Crystal, Case, Functional, Remark, Shortest bond length O-La [Å], Longest bond length O-La [Å]
unfunctionalized (0001) face of hexagonal La2O3, "surface O atom (bonded to 4 La; 1.0 Å below the adsorbate-free surface's top heavy atom) beside the adsorbed product of the step Hf(NMe2)4 → Hf(NMe2)3* + NMe2*, θ = 0.83 nm⁻²", r2SCAN+rVV10, the product may have lower forms, 2.31, 2.55